Task: estimate the r2SCAN+rVV10 result for HgZnSeS (R3m).
Answer: atomic volume 23.9 Å³ per atom

Task: estimate the r2SCAN + spin-orbit coupling result for electrons in Mg2SnS4 (Pnma).
Answer: (PF/τ)_max (300 K) 13 ×10¹⁰ W/(m K² s), (PF/τ)_max (600 K) 23 ×10¹⁰ W/(m K² s) and (PF/τ)_max (900 K) 28 ×10¹⁰ W/(m K² s)

Task: estimate the DFT (r2SCAN) result for CaMg5As4 (P-3m1) (at 600 K).
Answer: median mean free path of heat-carrying phonons 5.0 nm, median vg of heat-carrying phonons 2.8 km s⁻¹ and median phonon lifetime (heat-carrying modes) 1.7 ps

Task: estimate the r2SCAN+U result for MgFeCrO4 (P4122) (at 600 K).
Answer: 50% quantile of the κL-weighted phonon frequency distribution 76 cm-1 and 90% quantile of the κL-weighted phonon frequency distribution 139 cm-1

Task: estimate the HSE06 + spin-orbit coupling result for holes in YPd2Bi (Fm-3m).
Answer: thermopower at 300 K for a doping level of 1e+18 cm⁻³ 6 μV/K, thermopower at 300 K for a doping level of 1e+19 cm⁻³ 6 μV/K, thermopower at 300 K for a doping level of 1e+20 cm⁻³ 9 μV/K and thermopower at 300 K for a doping level of 1e+21 cm⁻³ 26 μV/K

Q: What does r2SCAN and HSE06 give for Gd3CdAlS7 (P63)?
A: The elastic stiffness C11 is 101 GPa, the elastic stiffness C12 is 32.5 GPa, the elastic stiffness C13 is 42.9 GPa, the elastic stiffness C33 is 94.2 GPa and the elastic stiffness C44 is 38.0 GPa.

Q: What does DFT (r2SCAN) give for Al2CO (Pna21, #33) (temperature: 600 K)?
A: The phononic part of the thermal conductivity is 14 W/mK, the lattice thermal conductivity κ_pure of isotopically pure material is 14 W/mK, the lattice thermal conductivity κL for 100 nm grains is 11 W/mK, the phonon thermal diffusivity Dph is 4.3 mm²/s, the volumetric heat capacity at constant volume is 3.29 MJ/(m³ K) and the heat-capacity-weighted relative anharmonic linewidth (% of phonon frequency) is 1.6.

Q: What does hybrid DFT (HSE06) give for MnSrBaO4 (I4mm, #107)?
A: The ion-clamped dielectric constant is 5.23, the refractive index is 2.29, the birefringence is 0.123, the R (below Eg) is 0.153 and the electronic polarizability αe is 13.5 Å³ per formula unit.

Q: What does r2SCAN and r2SCAN+rVV10 give for ZnK4P2 (R-3m, #166)?
A: The max. polar LO freq. is 449 cm-1.

Q: What does r2SCAN+U and HSE06 give for Al4CoZnO8 (F-43m, #216)?
A: The strongest infrared line wavenumber is 481 cm-1, the intensity of the strongest infrared line is 5975 km/mol, the total integrated IR intensity is 10135 km/mol and the max. polar LO freq. is 834 cm-1.

Q: What does DFT (r2SCAN) give for Ag2SiS3 (Cmc21, #36)?
A: The constant-volume specific heat capacity at 298 K is 0.391 J/(g K).

Task: estimate the r2SCAN+rVV10 result for In2Ba3P4 (Pnnm, #58).
Answer: r.m.s. amplitude of vibration of phosphorus parallel to the a axis at 298 K 0.112 Å, root mean square displacement (RMSD) of P along the crystallographic b axis at 298 K 0.093 Å and rms displacement of P along c at 298 K 0.095 Å